hydroxylated ($\bar{1}$11) surface of monoclinic HfO$_2$ with 2.3 terminal and 2.3 bridging OH groups per nm², O atom (bonded to H and C; accepting an H bond from O) of intact adsorbed hexafluoroacetylacetone (enol), coverage 0.76 per nm² by r²SCAN+rVV10 (remark: at best metastable, as a reacted form is lower; a bond of the surface opens) -> r(O-H) 0.97 Å, r(O-C) 1.43 Å, H···A hydrogen-bond length (accepted from O) 1.80 Å, z − z(top heavy atom of the adsorbate-free surface) 1.2 Å